With PBEsol ΔSCF on r2SCAN geometries, we obtain for an Au_Hf center in monoclinic HfO2 (charge -3, atom: Hf with 7 O at 1.96 to 2.37 Å and 1 Au at 2.81 Å, 2.8 Å from the defect) (remark: such values missed their lab check, which had only other elements; the frozen core may make Hf's shifts 10 to 20% too large) a core-level Hf 4f binding-energy shift (relative to the perfect crystal) of -0.74 eV. Calculations on a H_i-H_i pair in HfZrO4 (No. 7) (polar orthorhombic phase, Hf and Zr in alternate (001) planes, charge 0, atom: Hf with 7 O at 2.08 to 2.26 Å and 1 H at 2.43 Å, 2.4 Å from the defect) with HSE06 ΔSCF on r2SCAN geometries (remark: such values missed their lab check, which had only other elements; the frozen core may make Hf's shifts 10 to 20% too large) yield a core-level Hf 4f binding-energy shift (relative to the perfect crystal) of 0.15 eV. Calculations on a Hf atom (bonded to 6 O at 1.96 to 2.25 Å and 1 N at 2.88 Å; 2.8 Å from the defect's centre; 2.8 Å into the monoclinic HfO2(010) from the electrode's outer plane) at an O vacancy (2.0 Å into the monoclinic HfO2(010) from the electrode's outer plane) in a stack of TiN(001)/HfO2(010)/TiN(001) heterostructure with HfO2 in the monoclinic phase with PBEsol ΔSCF on r2SCAN geometries (remark: atoms' shifts narrowly missed their lab check; one small model of the interface; the stack has a lower, rebuilt form; without the defect, a final state screened by an electron from the metal, up to 1 eV under the poorly screened one; the frozen core made Hf's shifts 21% too large in test molecules) yield a core-level Hf 4f binding-energy shift (relative to the same atom without the defect) of -0.49 eV, an initial-state part of the Hf 4f shift (relative to the same atom without the defect) of -0.31 eV and a final-state (screening) part of the Hf 4f shift (relative to the same atom without the defect) of -0.18 eV. With HSE06 ΔSCF, we obtain for a Hf atom (bonded to 6 O at 2.00 to 2.67 Å and 1 H at 2.15 Å; bonded to the added H; 1.2 Å into the monoclinic HfO2 from the interface) at an O vacancy with added 2 H (charge +2; 0.1 Å into the monoclinic HfO2 from the interface) in a stack of monoclinic HfO2(001) film on an amorphous SiO2 substrate (remark: atoms' shifts narrowly missed their lab check; one small model of the interface; the frozen core made Hf's shifts 21% too large in test molecules) a core-level Hf 4f binding-energy shift (relative to the same atom without the defect) of 0.76 eV. Calculations on a Hf atom (bonded to 6 O at 2.02 to 2.27 Å and 1 F at 2.19 Å; bonded to the added F; 2.2 Å into the amorphous HfO2 from the interface) at an O vacancy with added 2 F (charge +2; 0.9 Å into the amorphous HfO2 from the interface) in a stack of amorphous InGaZnO4 with an amorphous HfO2 overlayer with PBEsol ΔSCF on HSE06 geometries (remark: atoms' shifts narrowly missed their lab check; one small model of the interface; includes a wider rearrangement of the stack; atoms move off their sites; the frozen core made Hf's shifts 21% too large in test molecules) yield a core-level Hf 4f binding-energy shift (relative to the same atom without the defect) of 0.22 eV, an initial-state part of the Hf 4f shift (relative to the same atom without the defect) of 0.17 eV and a final-state (screening) part of the Hf 4f shift (relative to the same atom without the defect) of 0.05 eV. With LAK ΔSCF on r2SCAN geometries, we obtain for a Hf atom (bonded to 5 O at 2.09 to 2.21 Å and 1 Ru at 2.69 Å; 2.5 Å into the amorphous HfO2 from the electrode's outer plane) in a stack of pair of Ru(0001) electrodes separated by amorphous HfO2 (remark: atoms' shifts narrowly missed their lab check; one small model of the interface; the stack has a lower, rebuilt form; the shift's zero is unsure by a few tenths of an eV; the frozen core made Hf's shifts 21% too large in test molecules) a core-level Hf 4f binding-energy shift (relative to the mean line 3 to 5.5 Å from the metal in the amorphous HfO2) of -0.41 eV. Calculations on a Hf atom (bonded to 5 O at 1.95 to 2.26 Å; 2.1 Å from the defect's centre; 0.4 Å into the amorphous HfO2 from the interface) at an O vacancy (charge 0; 0.3 Å into the amorphous Al2O3 from the interface) in a stack of amorphous Al2O3 with an amorphous HfO2 overlayer with r2SCAN ΔSCF on HSE06 geometries (remark: atoms' shifts narrowly missed their lab check; one small model of the interface; the frozen core made Hf's shifts 21% too large in test molecules) yield a core-level Hf 4f binding-energy shift (relative to the mean line inside the amorphous HfO2 without the defect) of -0.49 eV. With LAK ΔSCF on r2SCAN geometries, we obtain for a Hf atom (bonded to 1 H at 1.95 Å and 5 O at 2.04 to 2.17 Å; bonded to the added H; 3.0 Å into the orthorhombic Hf0.5Zr0.5O2 from the electrode's outer plane that the polarization points towards) at interstitial H (2.5 Å into the orthorhombic Hf0.5Zr0.5O2 from the electrode's outer plane that the polarization points towards) in a stack of o-phase Hf0.5Zr0.5O2 MIM stack (TiN(111) electrodes, O excess of 5.6 atoms nm⁻²) (remark: atoms' shifts narrowly missed their lab check; one small model of the interface; the oxide has a head-to-head domain wall; without the defect, a final state screened by an electron from the metal, up to 1 eV under the poorly screened one; a final state screened by an electron from the metal, up to 1 eV under the poorly screened one; the frozen core made Hf's shifts 21% too large in test molecules) a core-level Hf 4f binding-energy shift (relative to the same atom without the defect) of -0.14 eV. With HSE06 ΔSCF, we obtain for a Hf atom (bonded to 6 O at 2.04 to 2.22 Å; 2.2 Å from the defect's centre; 1.5 Å into the orthorhombic Hf0.5Zr0.5O2 from the interface) at an O vacancy (charge +2; 0.4 Å into the orthorhombic Hf0.5Zr0.5O2 from the interface) in a stack of o-phase Hf0.5Zr0.5O2(100) on an amorphous SiO2 layer (remark: atoms' shifts narrowly missed their lab check; one small model of the interface; the alloy is an ordered stand-in; atoms move off their sites; the frozen core made Hf's shifts 21% too large in test molecules) a core-level Hf 4f binding-energy shift (relative to the same atom without the defect) of 1.02 eV. Calculations on a Hf atom (bonded to 6 O at 2.03 to 2.13 Å; 4.1 Å into the amorphous HfO2 from the interface) in a stack of (110) GaAs capped with HfO2 with HSE06 ΔSCF (remark: atoms' shifts narrowly missed their lab check; one small model of the interface; the frozen core made Hf's shifts 21% too large in test molecules) yield a core-level Hf 4f binding-energy shift (relative to the mean line inside the amorphous HfO2) of -0.31 eV. Calculations on a Hf atom (bonded to 7 O at 1.98 to 2.34 Å; 2.0 Å from the defect's centre; 2.9 Å into the amorphous HfO2 from the interface) at an O dangling bond (backed by two Hf) (charge -1; 1.6 Å into the amorphous HfO2 from the interface) in a stack of single-layer WSe2 with an amorphous HfO2 overlayer with PBEsol ΔSCF on HSE06+D3(BJ) geometries (remark: atoms' shifts narrowly missed their lab check; one small model of the interface; the frozen core made Hf's shifts 21% too large in test molecules) yield a core-level Hf 4f binding-energy shift (relative to the same atom without the defect) of -0.55 eV, an initial-state part of the Hf 4f shift (relative to the same atom without the defect) of -0.55 eV and a final-state (screening) part of the Hf 4f shift (relative to the same atom without the defect) of 0.00 eV. With r2SCAN ΔSCF on HSE06 geometries, we obtain for a Hf atom (bonded to 5 O at 1.95 to 2.15 Å and 1 F at 2.17 Å; bonded to the added F; 1.5 Å into the amorphous HfO2 from the interface) at an O vacancy with added F (charge +1; 0.6 Å into the amorphous In3GaZn2O8 from the interface) in a stack of amorphous In3GaZn2O8 with an amorphous HfO2 overlayer (remark: atoms' shifts narrowly missed their lab check; one small model of the interface; includes a wider rearrangement of the stack; the frozen core made Hf's shifts 21% too large in test molecules) a core-level Hf 4f binding-energy shift (relative to the mean line inside the amorphous HfO2 without the defect) of 0.11 eV.